θ-Al<sub>2</sub>O<sub>3</sub> [C2/m, #12], Co interstitial defect (Co<sub>i</sub>), in the lowest-energy configuration along its migration path
functional: DFT-PBEsol
remark: a rival form or path lies close; the supercell may bias an open shell's anisotropy; not checked against measurements
minimum principal component of the elastic dipole tensor for q = 0 (positive = expansive): 6.2 eV
median of the three elastic dipole tensor eigenvalues for the defect with charge 0 (positive when the crystal tends to expand): 17.0 eV
maximum eigenvalue of the elastic dipole tensor P<sub>ij</sub> for q = 0 (positive = expansive): 19.3 eV